Computed values

crystal & space group & system & method & result \\
\hline
CuGaTeSe & I212121 & V on Cu's site & the study of a defect (r2SCAN+rVV10, against HSE06's band edges) & defect formation enthalpy at mid-gap EF under the growth conditions most favourable to the defect 1.41 eV \\
AgCuHgSnTe₄ & I4̄ & Asᵢ defect & the study of a defect (r2SCAN, against HSE06's band edges) & defect formation enthalpy at mid-gap EF under the growth conditions most favourable to the defect 2.37 eV; formation energy of the interstitial with the Fermi level at midgap, referenced to the pure element 2.37 eV \\
A-type dysprosium(III) oxide & - & Fᵢ defect & the study of a defect (r2SCAN, against HSE06's band edges) & defect formation enthalpy at mid-gap EF under the growth conditions most favourable to the defect 0.69 eV; formation energy of the interstitial with the Fermi level at midgap, referenced to the pure element -2.97 eV \\
BiTa7O19 & P-6c2 & interstitial As & the study of a defect (r2SCAN, against HSE06's band edges) & defect formation enthalpy at mid-gap EF under the growth conditions most favourable to the defect 0.77 eV; formation energy of the interstitial with the Fermi level at midgap, referenced to the pure element 0.77 eV \\
wurtzite zinc(II) selenide & P6₃mc & N_Se defect & the study of a defect (r2SCAN, against HSE06's band edges) & defect formation enthalpy at mid-gap EF under the growth conditions most favourable to the defect 1.63 eV \\
Zn₂HfO₄ & C2/m & Mgᵢ defect & the study of a defect (r2SCAN, against HSE06's band edges) & defect formation enthalpy at mid-gap EF under the growth conditions most favourable to the defect 0.20 eV; formation energy of the interstitial with the Fermi level at midgap, referenced to the pure element -2.48 eV \\
AgCuGa₂O₄ & P6̄m2 & Alᵢ defect & the study of a defect (r2SCAN, against HSE06's band edges) & defect formation enthalpy at mid-gap EF under the growth conditions most favourable to the defect 4.96 eV; formation energy of the interstitial with the Fermi level at midgap, referenced to the pure element -1.20 eV \\
Ba₂Y₂O₅ & C2/m & Hᵢ defect & the study of a defect (r2SCAN, against HSE06's band edges) & defect formation enthalpy at mid-gap EF under the growth conditions most favourable to the defect 0.50 eV \\
Hf7SiO16 & P1 & interstitial S & the study of a defect (r2SCAN, against HSE06's band edges) & defect formation enthalpy at mid-gap EF under the growth conditions most favourable to the defect 3.56 eV; formation energy of the interstitial with the Fermi level at midgap, referenced to the pure element 3.56 eV \\
AsS₂ & P2₁ & Fe_As defect & the study of a defect (r2SCAN+rVV10, against HSE06's band edges) & defect formation enthalpy at mid-gap EF under the growth conditions most favourable to the defect 1.57 eV \\
Sb₁₆Se₂₁S₃ & P1̄ & Cu_Sb defect & the study of a defect (r2SCAN+rVV10, against HSE06's band edges, with one trapped carrier's self-interaction removed) & defect formation enthalpy at mid-gap EF under the growth conditions most favourable to the defect 0.64 eV \\
alpha-bismuth tetratitanate & - & Sn_Bi defect & the study of a defect (r2SCAN, against HSE06's band edges) & defect formation enthalpy at mid-gap EF under the growth conditions most favourable to the defect 1.41 eV \\
orthorhombic yttrium tungstate & - & Kᵢ defect & the study of a defect (r2SCAN, against HSE06's band edges, with one trapped carrier's self-interaction removed) & defect formation enthalpy at mid-gap EF under the growth conditions most favourable to the defect 0.51 eV; K_i formation energy (EF at midgap, elemental K reference) -2.77 eV \\
In4SnSe4 & Pa-3 & interstitial Ni & the study of a defect (r2SCAN, against HSE06's band edges) & defect formation enthalpy at mid-gap EF under the growth conditions most favourable to the defect 1.55 eV; formation energy of the interstitial with the Fermi level at midgap, referenced to the pure element 1.20 eV \\
CaO₃ & Aea2 & P_O defect & the study of a defect (r2SCAN, against HSE06's band edges, with one trapped carrier's self-interaction removed) & defect formation enthalpy at mid-gap EF under the growth conditions most favourable to the defect 0.01 eV; defect formation energy at mid-gap on the lowest-energy site under the most favorable growth conditions 0.01 eV \\
MgIn2SnAs4 & I-42m & interstitial S & the study of a defect (r2SCAN+rVV10, against HSE06's band edges) & defect formation enthalpy at mid-gap EF under the growth conditions most favourable to the defect 2.85 eV; formation energy of the interstitial with the Fermi level at midgap, referenced to the pure element 0.85 eV \\
InAl₃P₄ & P4̄3m & Hg_Al defect & the study of a defect (r2SCAN, against HSE06's band edges) & defect formation enthalpy at mid-gap EF under the growth conditions most favourable to the defect 0.74 eV \\
Ca₃In₂O₆ & Pmc2₁ & Fe_In defect & the study of a defect (r2SCAN, against HSE06's band edges) & defect formation enthalpy at mid-gap EF under the growth conditions most favourable to the defect 0.51 eV \\
corundum-type Mg₄Ta₂O₉ & P3̄c1 & Naᵢ defect & the study of a defect (r2SCAN, against HSE06's band edges, with one trapped carrier's self-interaction removed) & defect formation enthalpy at mid-gap EF under the growth conditions most favourable to the defect 0.66 eV; formation energy of the interstitial with the Fermi level at midgap, referenced to the pure element -0.23 eV \\
Cu₂SiTe₂Se & Cmc2₁ & Hᵢ defect & the study of a defect (r2SCAN, against HSE06's band edges) & defect formation enthalpy at mid-gap EF under the growth conditions most favourable to the defect 1.16 eV \\
Be₂SnGeAs₄ & I4̄ & Li_Be defect & the study of a defect (r2SCAN, against HSE06's band edges) & defect formation enthalpy at mid-gap EF under the growth conditions most favourable to the defect 0.39 eV \\
cubic scandium(III) oxide & - & Hᵢ defect & the study of a defect (r2SCAN, against HSE06's band edges) & defect formation enthalpy at mid-gap EF under the growth conditions most favourable to the defect 1.00 eV \\
Bi₂₄V₂O₄₁ & P222 & Pb_Bi defect & the study of a defect (r2SCAN, against HSE06's band edges) & defect formation enthalpy at mid-gap EF under the growth conditions most favourable to the defect 0.09 eV \\
Ir₃Si₅ & P2₁/c & Mo_Ir defect & the study of a defect (r2SCAN, against HSE06's band edges) & defect formation enthalpy at mid-gap EF under the growth conditions most favourable to the defect 1.13 eV \\